## amorphous SiO2 surface carrying 4.1 × 10¹⁴ OH/cm², band of the twist of CH2 bonded to two C (mixed with the C-C stretch of CH2 bonded to C and N; rock of CH2 bonded to C and N; the lower in wavenumber of 2 such; one mode per cell) at the reacting site after the step O-H* + SiMe3(NC4H8) → O-SiMe2(NC4H8)* + CH4, lateral cell size 1.5 nm²
rev-vdW-DF2 results
remark: not checked against measurements; one small patch, and a learned potential made the glass; the product may have lower forms
IR band intensity per simulation cell (electric field along the surface normal): 1.1 km/mol